Calculated properties

According to r2SCAN, an interstitial Mn in OSG (SiCOH) (a quarter of bridging linkages CH2) (charge state 0, averaged over the lowest-energy site in each cell) (remark: not checked against measurements; the glass is a bond-switching model) has a solution energy with bulk manganese as the reference state of 1.97 eV and a solution energy relative to an isolated Mn atom of -1.25 eV.
According to PBE0-D3(BJ) on r²SCAN+rVV10 geometries, one H2O molecule in amorphous GeS2 network (lowest-energy interstitial site of one cell, centre 2.37 Å from the nearest pristine host atom, shortest contact with the host O···Ge 2.00 Å) (remark: not checked against measurements; a learned potential made the glass; bonds of the glass change) has a ΔE_sol (free gas → dissolved state, negative if exothermic) of -0.58 eV.